According to rev-vdW-DF2, C2NbTa [Pmm2, No. 25] has a D(E) averaged from about 0.4 eV below to about 0.4 eV above EF of 0.760 states/eV per atom.
According to PBEsol, AsB6N3P2 [Cm, No. 8] has a D(E) averaged from about 0.4 eV below to about 0.4 eV above EF of 0.042 states/eV per atom.
At the PBEsol level, Te substituting for Sb in MgAgSb [I-4m2] (under +1.2% of biaxial strain in the (001) plane, 1 in 8) shows a D(E) averaged from about 0.4 eV below to about 0.4 eV above EF of 0.178 states/eV per atom.
At the PBE level, N5Nb4Ta [Amm2, No. 38] shows a D(E) averaged from about 0.4 eV below to about 0.4 eV above EF of 0.120 states/eV per atom.
According to MS2, Hf2O8TiV [Cmm2, No. 35] (remark: doubtful) has a D(E) averaged from about 0.4 eV below to about 0.4 eV above EF of 0.054 states/eV per atom and a spin polarization near the Fermi level of 99.42 %.
According to r2SCAN, Co5Fe [P-6m2, No. 187] has a D(E) averaged from about 0.4 eV below to about 0.4 eV above EF of 0.845 states/eV per atom, a spin polarization near the Fermi level of -70.76 % and a max. atomic spin moment ms of 2.695 Bohr magnetons.
According to r2SCAN, Ga substituting for Sn (next to 4 C) in Sn3C2Ge [P63mc] (16.7% Ga) has a D(E) averaged from about 0.4 eV below to about 0.4 eV above EF of 0.119 states/eV per atom.
According to PBE+rVV10L, C4Si2VW [P3m1, No. 156] has a D(E) averaged from about 0.4 eV below to about 0.4 eV above EF of 0.472 states/eV per atom.
According to PBE+D3(BJ), Sb substituting for Se (next to 3 Zr) in ZrPtS2Se2 [P-3m1] (1 in 16) has a D(E) averaged from about 0.4 eV below to about 0.4 eV above EF of 0.180 states/eV per atom.
At the PBE+D3(BJ) level, Sn substituting for Bi in Bi2Pd [I4/mmm] (under -1.2% of biaxial strain in the (001) plane, 1 in 18) shows a D(E) averaged from about 0.4 eV below to about 0.4 eV above EF of 0.379 states/eV per atom.
At the PBEsol level, a neutral Ni vacancy (V_Ni) in NiTi2 [Fm-3m, No. 225] (simulation box of 24 atoms) shows a D(E) averaged from about 0.4 eV below to about 0.4 eV above EF of 1.627 states/eV per atom.
According to LDA, neutral H at an interstitial site (H_i) in S2Se2TiZr [P-3m1, No. 164] (simulation box of 24 atoms) (remark: doubtful) has a D(E) averaged from about 0.4 eV below to about 0.4 eV above EF of 0.263 states/eV per atom.